Computed values

When BScN$_{2}$ [P$\bar{4}$m2] is calculated with PET-OMAD-S (machine-learned potential), the volume is 9.6 Å³ per atom.
When a freestanding sheet of Sn$_{2}$Pb$_{2}$I$_{7}$Br (in-plane ε$_{xx}$ = ε$_{yy}$ = +1%) is calculated with LDA, the calculated band gap is 1.94 eV.
We ran revTPSS on Al$_{2}$Ga$_{2}$InAs$_{5}$ [Cm] and found that its hole mass (harmonic mean over directions) is 0.156 m_e.
When C15 Al$_{2}$Lu is calculated with PBEsol, the volume is 18.8 Å³ per atom.